First-principles data

* ordered W0.5Mo0.5N (11-20) surface in P3m1, #156, 7.0 Å thick layer: r²SCAN vacuum work function 4.45 eV
* TiS, (11-20)-oriented film, approximately 8 Å thick, with Se on the outermost S sites: r²SCAN vacuum work function 3.89 eV
* Pd2Au3 (100) surface in C2/m, #12, 12.1 Å thick layer: PBEsol vacuum work function 5.14 eV
* ZrTiGe2Si2 (110) surface in F222, #22, 6.5 Å thick layer: PBEsol vacuum work function 4.33 eV
* Fe2Co5, (100) film, about 8 Å thick ({310} on the underlying cubic axes), with Ru for the outermost Fe: r²SCAN vacuum work function 4.45 eV
* NiCu2 (010) surface in Immm, #71, 14.1 Å thick layer: vdW-DF-cx vacuum work function 4.62 eV
* Ta2BP, (11-20)-oriented film, roughly 8 angstroms thick, using the ordered phase's crystallographic axes, outermost boron atoms replaced by carbon: WC vacuum work function 4.27 eV
* NbW2CN2 (100) surface in C2, #5, 9.1 Å thick layer: PBEsol vacuum work function 3.68 eV
* Au5CuSn6 (10-10) surface in P-3m1, #164, 3.8 Å thick layer: PBE vacuum work function 4.35 eV
* Th2Cu (101) surface in I4/mcm, #140, 6.7 Å thick layer: r2SCAN+D3(BJ) vacuum work function 3.18 eV
* CoNi2Cu3 (110) surface in Pmmm, #47, 4.1 Å thick layer: PBE vacuum work function 4.89 eV
* Al, (001)-oriented film, approximately 10 Å thick, with In on the outermost Al sites: LDA (remark: doubtful) vacuum work function 4.09 eV
* NbSiC2 (11-20) surface in R3m, #160, 8.0 Å thick layer: optB88-vdW vacuum work function 4.33 eV
* face-centered cubic Mg (311) surface, 9.5 Å thick layer: PBEsol+D3(BJ) vacuum work function 3.69 eV [expt.: Mg (P63/mmc): work function = 3.7 eV (in vacuum)]
* NiAs-type CrSb (10-10) surface, 6.8 Å thick layer: PBE vacuum work function 4.78 eV
* HfTiSi2 in Pmc21, (110) surface, 9.0 Å film: PBE vacuum work function 3.37 eV
* Zr2Si in I4/mcm, (101) surface, 6.2 Å film: PBE vacuum work function 3.26 eV
* HfTiGe2Si2 in C2, (100) surface, 4.4 Å film: r²SCAN vacuum work function 4.32 eV
* Mo2P2O (0001) surface in R-3m, #166, 18.6 Å thick layer: PBE vacuum work function 4.74 eV
* TiVSi4 in F222, (110) surface, 4.0 Å film: WC vacuum work function 3.79 eV
* HfTaNb2N4 (11-20) surface in P3m1, #156, 7.5 Å thick layer: r²SCAN vacuum work function 4.06 eV
* FeCoNi, (010)-oriented film, roughly 9 angstroms thick, using the ordered phase's crystallographic axes, outermost iron atoms replaced by ruthenium: r²SCAN vacuum work function 4.84 eV
* CuAuSn, (001) film, about 13 Å thick, with In for the outermost Sn: PBEsol vacuum work function 4.37 eV
* CoPt2Ni (110) surface in Pmmm, #47, 6.5 Å thick layer: PBE vacuum work function 5.22 eV